Computed values

β-technetium(III) chloride was studied in LDA, where its calculated band gap equals 0.00 eV. Bi_Sb in orthorhombic CaPtSb (Pnma) (1-in-8 replacement) was studied in HSEsol, where its density of states within about 0.4 eV of the Fermi level equals 0.312 states/eV per atom. Within r²SCAN, the orthorhombic Ta₃WMo₈ (001) surface (Immm) (slab thickness = 9.5 Å) is found to have a work function of 4.04 eV. Within r²SCAN, monoclinic Co₂Pt₂Ni₃ (C2/m) is found to have a density of states within about 0.4 eV of the Fermi level of 1.036 states/eV per atom, a spin polarisation near the Fermi level of -70.95 % and a largest spin moment on one atom of 1.992 μB. monoclinic Pd₈SbSe₂ (C2/m) was studied in vdW-DF2, where its density of states within about 0.4 eV of the Fermi level equals 0.533 states/eV per atom. the tetragonal NiBi₄ (101) surface (P4/nbm) (slab thickness = 9.0 Å) was studied in r²SCAN (remark: doubtful: it includes the strain energy of another functional's geometry), where its surface energy equals 0.32 J/m2. Within GGA-PBEsol, Hg substituting for Cd in Ca2CdBi2 (Cmc21) (1 in 6) is found to have a substitution energy of 0.10 eV. A (101̄0) slab of MgLaCu₂ (roughly 8 angstroms thick) was studied in LDA, where its density of states within about 0.2 eV of the Fermi level equals 0.701 states/eV per atom. Bi_Sn in rhombohedral CoB₂SnO₆ (R3̄) (1-in-4 replacement) was studied in optB88-vdW (remark: doubtful: it includes the strain energy of another functional's geometry), where its substitution energy equals 1.55 eV. Within HSE, Ga4NP2As (Pm) is found to have a calculated gap between filled and empty levels of 0.067 eV. Within HISS, the (110) surface of TaIrZn2 (F-43m) (13.1 Å film) (remark: doubtful: the cells may differ in a second way, such as a distortion that only some of them made, so their differences needn't come from the stated change) is found to have a work function of 4.68 eV. Within GGA-PBEsol, trigonal In₂Al₂N₃P (P3m1) is found to have an energy of formation of -0.45 eV/atom. Within r²SCAN, a neutral As-on-In antisite (site 5 of 6) in In6GaP4As3 (Cm) (42-atom cell) is found to have a mean outward shift of the defect site's first shell of neighbours of -0.006 Å and a largest shift of a host atom of 0.077 Å. the tetragonal Ti₂IrGe₂ (100) surface (P4/mnc) (slab thickness = 6.4 Å) was studied in GGA-PBEsol, where its density of states within about 0.2 eV of the Fermi level equals 0.687 states/eV per atom. Within PET-OMat-S (machine-learned potential), orthorhombic ordered BaRuAs₀.₅P₀.₅ (Imma) is found to have a volume of 28.8 Å³/atom. Within GGA-PBEsol, neutral V_Zn in tetragonal CoPd₆Zn (P4/mmm) (32-atom simulation cell, with respect to the elemental phases) is found to have a defect formation energy of 2.63 eV.